| formula | symmetry | method | remark | B/G | compressional wave velocity [km/s] | transverse wave speed c_T [km/s] | mean acoustic wave velocity [km/s] | Debye temperature T_D [K] | minimum lattice thermal conductivity [W/mK] |
|---|---|---|---|---|---|---|---|---|---|
| skutterudite EuRu4P12 | - | r²SCAN | metallic, and in good metals electrons carry most of the heat | 1.61 | 7.28 | 4.24 | 4.70 | 562 | 1.4 |
| Ag2NiF5 | Pbam | r2SCAN+U | metallic, and in good metals electrons carry most of the heat | 3.38 | 4.06 | 1.87 | 2.10 | 273 | 0.82 |